| Formula | Space group | Case | Theory | Remark | Work function [eV] |
|---|---|---|---|---|---|
| SnPd₂Ti | - | (110)-oriented film, ~9 Å thick, outermost Pd replaced by Ni | DFT-PBEsol | - | 4.37 |
| RhCoZnSn | F-43m | (110) surface, 8.6 Å film | DFT-PBEsol | - | 4.78 |
| AuTa | - | (101)-oriented film, approx. thickness: 12 Å, orientation: {111} (parent cubic basis) | DFT-PBEsol | - | 4.75 |
| Pt₃Co | - | (111)-oriented film, ~11 Å thick, outermost Co replaced by Fe | DFT-HSE06 | - | 5.24 |
| Ti3Mo2 | R-3m | (0001) surface, 9.1 Å film | DFT-r2SCAN | - | 3.71 |
| TiVO3 | P21/m | (100) surface, 9.1 Å film | DFT-HSE06 | doubtful | 4.76 |
| Al₄CuCo₂Ru | I4/mmm, no. 139 | (100) slab, d_slab = 3.9 Å | DFT-HSE06 | - | 4.74 |
| MgSrGe₃ | Cmcm, no. 63 | (001) slab, d_slab = 4.0 Å | DFT-PBEsol | - | 3.76 |